Calculations on an O atom (bonded to 3 Ga; 2.65 Å from the defect) at an O vacancy holding two H (charge 0; as two H on metals; the missing O was bonded to 3 Ga; nearest metals Ga at 1.6 Å, Ga at 2.0 Å, Ga at 2.1 Å, Ga at 3.0 Å and Ga at 3.6 Å) in amorphous Ga2O3 with DFT-r2SCAN (remark: such values missed their lab check; a learned potential made the glass) yield a C_Q (e²qQ/h) of ¹⁷O of 6.00 MHz and an electric field gradient asymmetry parameter of 0.53. Calculations on an O atom (bonded to 1 In, 1 Ga and 1 Zn; 3.42 Å from the defect) at interstitial H (charge +1; as a hydroxyl; nearest metals Ga at 2.4 Å, In at 2.6 Å, Ga at 2.7 Å, Zn at 2.9 Å and Ga at 3.2 Å) in amorphous In-Ga-Zn-O (In:Ga:Zn = 1:3:2) with DFT-r2SCAN (remark: such values missed their lab check; a learned potential made the glass) yield a C_Q (e²qQ/h) of ¹⁷O of 5.39 MHz and an electric field gradient asymmetry parameter of 0.17. With LAK on r2SCAN geometries, we obtain for an O atom (bonded to 4 In; to 3 In without the defect; 3.33 Å from the defect) at an O vacancy holding two H (charge +2; as one H on metal and a hydroxyl; the missing O was bonded to 2 In and 1 Zn; nearest metals Zn at 1.9 Å, In at 2.3 Å, In at 2.5 Å, Zn at 2.7 Å and In at 3.4 Å) in a-InZnO (In:Zn = 5:1) (remark: such values missed their lab check; a learned potential made the glass) a C_Q (e²qQ/h) of ¹⁷O of -2.06 MHz. With LAK on r2SCAN geometries, we obtain for an O atom (bonded to 2 Ga and 1 Zn; 2.44 Å from the defect) at an O vacancy (charge +2; the missing O was bonded to 3 Ga; nearest metals Ga at 1.7 Å, Ga at 2.4 Å, Ga at 2.7 Å, Ga at 2.9 Å and Ga at 3.2 Å) in a-GaZnO (Ga:Zn = 5:1) (remark: such values missed their lab check; a learned potential made the glass) a C_Q (e²qQ/h) of ¹⁷O of 6.05 MHz. With LAK on r2SCAN geometries, we obtain for an O atom (bonded to 1 In and 2 Ga; 2.91 Å from the defect) at an O vacancy with one H 3.4 Å away (charge +1; as H on metal; the missing O was bonded to 1 In and 3 Ga; the metals nearest to the vacant site are Ga at 1.8 Å, Ga at 2.0 Å, Ga at 2.2 Å, In at 2.7 Å and Ga at 3.3 Å) in a-InGaO (In:Ga = 1:2) (remark: such values missed their lab check; a learned potential made the glass) a C_Q (e²qQ/h) of ¹⁷O of 5.85 MHz. Calculations on an O atom (bonded to 2 In, 1 Ga and 2 Zn; 3.07 Å from the defect) at an O vacancy (charge +2; the missing O was bonded to 2 In and 1 Zn; nearest metals In at 2.3 Å, In at 2.5 Å, Zn at 2.8 Å, Ga at 2.9 Å and Ga at 3.0 Å) in amorphous In-Ga-Zn-O (In:Ga:Zn = 2:1:3) with DFT-r2SCAN (remark: such values missed their lab check; a learned potential made the glass; the sign means little, as η is near 1) yield a C_Q (e²qQ/h) of ¹⁷O of 3.33 MHz and an electric field gradient asymmetry parameter of 0.92. With LAK on r2SCAN geometries, we obtain for an O atom (bonded to 3 In; 2.94 Å from the defect) at interstitial H (charge +1; as a hydroxyl; nearest metals In at 2.4 Å, In at 2.6 Å, Ga at 3.0 Å, In at 3.1 Å and In at 3.3 Å) in amorphous In-Ga-Zn-O (In:Ga:Zn = 3:2:1) (remark: such values missed their lab check; a learned potential made the glass) a C_Q (e²qQ/h) of ¹⁷O of 4.21 MHz. With DFT-r2SCAN, we obtain for an O atom (bonded to 1 In and 2 Ga; 1.97 Å from the defect) at an O vacancy (charge +2; the missing O was bonded to 3 Ga; nearest metals Ga at 2.1 Å, Ga at 2.3 Å, Ga at 2.7 Å, Ga at 2.7 Å and Ga at 3.8 Å) in a-InGaO (In:Ga = 1:5) (remark: such values missed their lab check; a learned potential made the glass) a C_Q (e²qQ/h) of ¹⁷O of 4.93 MHz and an electric field gradient asymmetry parameter of 0.79. Calculations on an O atom (bonded to 4 In at 2.15 to 2.18 Å) in amorphous In-Ga-Zn-O (In:Ga:Zn = 4:1:1) (defect-free, melt-quenched sample 6) with HSE06 on r2SCAN geometries (remark: such values missed their lab check; a learned potential made the glass) yield a C_Q (e²qQ/h) of ¹⁷O of 2.46 MHz. Calculations on an O atom (bonded to 2 In and 2 Zn at 1.96 to 2.33 Å) in a-InZnO (In:Zn = 1:1) (defect-free, melt-quenched sample 7) with DFT-r2SCAN (remark: such values missed their lab check; a learned potential made the glass) yield a C_Q (e²qQ/h) of ¹⁷O of 1.12 MHz and an electric field gradient asymmetry parameter of 0.26. Calculations on an O atom (bonded to 1 In and 2 Ga; 3.53 Å from the defect) at an O vacancy (charge +2; the missing O was bonded to 1 In and 2 Ga; nearest metals Ga at 2.1 Å, In at 2.1 Å, Ga at 2.6 Å, Ga at 3.0 Å and In at 3.5 Å) in amorphous In-Ga-Zn-O (In:Ga:Zn = 1:4:1) with LAK on r2SCAN geometries (remark: such values missed their lab check; a learned potential made the glass) yield a C_Q (e²qQ/h) of ¹⁷O of 4.91 MHz. With HSE06 on r2SCAN geometries, we obtain for an O atom (bonded to 2 In and 1 Ga; 3.59 Å from the defect) at interstitial H (charge -1; as H on metal; nearest metals In at 1.9 Å, In at 2.2 Å, Ga at 2.8 Å, Zn at 2.9 Å and In at 2.9 Å) in amorphous In-Ga-Zn-O (In:Ga:Zn = 3:1:1) (remark: such values missed their lab check; a learned potential made the glass; usually not the lowest form at this charge) a C_Q (e²qQ/h) of ¹⁷O of 5.37 MHz. Calculations on an O atom (neighbours In at 2.10 Å (which has 5 O), In at 2.12 Å (4 O), Zn at 2.18 Å (4 O), In at 2.27 Å (5 O); 2.89 Å from the defect) at an O vacancy (charge 0; the missing O was bonded to 3 In and 1 Zn; nearest metals In at 1.2 Å, In at 2.2 Å, In at 2.4 Å, Zn at 2.6 Å and In at 3.6 Å) in a-InZnO (In:Zn = 2:1) with DFT-r2SCAN (remark: such values missed their lab check; a learned potential made the glass; it may ionize in a larger cell) yield a C_Q (e²qQ/h) of ¹⁷O of 1.78 MHz and an electric field gradient asymmetry parameter of 0.64. With DFT-r2SCAN, we obtain for an O atom (bonded to 2 Ga and 2 Zn at 1.87 to 2.33 Å) in amorphous In-Ga-Zn-O (In:Ga:Zn = 1:3:6) (defect-free, melt-quenched sample 6) (remark: such values missed their lab check; a learned potential made the glass) a C_Q (e²qQ/h) of ¹⁷O of -3.04 MHz and an electric field gradient asymmetry parameter of 0.82. Calculations on an O atom (bonded to 2 In and 2 Ga; 2.81 Å from the defect) at an O vacancy holding one H (charge -1; as H on metal; the missing O was bonded to 2 In and 2 Ga; nearest metals In at 1.6 Å, In at 2.0 Å, Ga at 2.2 Å, Ga at 3.0 Å and Ga at 3.3 Å) in a-InGaO (In:Ga = 2:1) with LAK on r2SCAN geometries (remark: such values missed their lab check; a learned potential made the glass; it may ionize in a larger cell; metals trap two of the electrons, and in HSE06 such forms are almost never as stable as charge +1; includes a lasting rearrangement of the glass) yield a C_Q (e²qQ/h) of ¹⁷O of 1.93 MHz. With DFT-r2SCAN, we obtain for an O atom (bonded to 2 In, 1 Ga and 1 Zn; to 1 In, 1 Ga and 1 Zn without the defect; 3.09 Å from the defect) at an O vacancy (charge 0; the missing O was bonded to 2 In and 1 Ga; nearest metals Ga at 1.4 Å, In at 2.0 Å, In at 2.0 Å, Ga at 3.1 Å and Zn at 3.1 Å) in low-density a-InGaZnO4 (ρ = 4.75 g/cm³) (remark: such values missed their lab check; a learned potential made the glass) a C_Q (e²qQ/h) of ¹⁷O of -3.08 MHz and an electric field gradient asymmetry parameter of 0.89. Calculations on an O atom (bonded to 1 In and 3 Zn; 3.60 Å from the defect) at an O vacancy with one H 3.5 Å away (charge -1; as H on metal; the missing O was bonded to 1 In and 3 Zn; the metals nearest to the vacant site are Zn at 1.5 Å, Zn at 2.0 Å, Zn at 2.1 Å, In at 2.1 Å and In at 3.5 Å) in a-InZnO (In:Zn = 1:3) with DFT-r2SCAN (remark: such values missed their lab check; a learned potential made the glass; it may ionize in a larger cell; metals trap two of the electrons, and in HSE06 such forms are almost never as stable as charge +1) yield a C_Q (e²qQ/h) of ¹⁷O of 2.23 MHz and an electric field gradient asymmetry parameter of 0.34. Calculations on an O atom (bonded to 1 Ga and 2 Zn at 1.84 to 1.86 Å) in amorphous Ga-Zn oxide (Ga:Zn = 1:2) (defect-free, quenched sample 6) with HSE06 on r2SCAN geometries (remark: such values missed their lab check; a learned potential made the glass) yield a C_Q (e²qQ/h) of ¹⁷O of 3.54 MHz. With HSE06 on r2SCAN geometries, we obtain for an O atom (bonded to 2 Ga and 1 Zn at 1.83 to 2.02 Å) in a-GaZnO (Ga:Zn = 2:1) (defect-free, melt-quenched sample 4) (remark: such values missed their lab check; a learned potential made the glass) a C_Q (e²qQ/h) of ¹⁷O of 5.45 MHz. Calculations on an O atom (bonded to 1 In, 1 Ga and 1 Zn; 2.47 Å from the defect) at an O vacancy with one H 2.9 Å away (charge -1; as H on metal; the missing O was bonded to 2 In, 1 Ga and 1 Zn; the metals nearest to the vacant site are Ga at 1.6 Å, In at 1.9 Å, Zn at 2.3 Å, In at 2.3 Å and Zn at 3.0 Å) in amorphous In-Ga-Zn-O (In:Ga:Zn = 2:1:1) with LAK on r2SCAN geometries (remark: such values missed their lab check; a learned potential made the glass; it may ionize in a larger cell; metals trap two of the electrons, and in HSE06 such forms are almost never as stable as charge +1) yield a C_Q (e²qQ/h) of ¹⁷O of 5.41 MHz. With LAK on r2SCAN geometries, we obtain for an O atom (bonded to 3 In and 1 Ga; to 2 In and 1 Ga without the defect; 3.54 Å from the defect) at interstitial H (charge +1; as a hydroxyl; nearest metals Ga at 2.5 Å, In at 2.5 Å, Ga at 2.7 Å, In at 2.7 Å and Ga at 3.0 Å) in amorphous In-Ga oxide (In:Ga = 3:1) (remark: such values missed their lab check; a learned potential made the glass; includes a lasting rearrangement of the glass; the sign means little, as η is near 1) a C_Q (e²qQ/h) of ¹⁷O of -2.76 MHz. Calculations on an O atom (bonded to 1 In and 3 Zn at 1.99 to 2.19 Å) in a-InZnO (In:Zn = 1:5) (defect-free, melt-quenched sample 3) with DFT-r2SCAN (remark: such values missed their lab check; a learned potential made the glass) yield a C_Q (e²qQ/h) of ¹⁷O of -2.90 MHz and an electric field gradient asymmetry parameter of 0.50. With LAK on r2SCAN geometries, we obtain for an O atom (bonded to 1 In and 3 Zn; 2.76 Å from the defect) at interstitial H (charge -1; as H on metal; nearest metals In at 1.8 Å, In at 2.0 Å, Zn at 2.4 Å, Zn at 2.7 Å and In at 3.2 Å) in amorphous In-Ga-Zn-O (In:Ga:Zn = 2:1:2) (remark: such values missed their lab check; a learned potential made the glass; usually not the lowest form at this charge; the sign means little, as η is near 1) a C_Q (e²qQ/h) of ¹⁷O of -1.55 MHz. Calculations on an O atom (bonded to 4 In at 2.09 to 2.25 Å) in a-In2O3 (defect-free, melt-quenched sample 5) with DFT-r2SCAN (remark: such values missed their lab check; a learned potential made the glass) yield a C_Q (e²qQ/h) of ¹⁷O of 3.14 MHz and an electric field gradient asymmetry parameter of 0.25.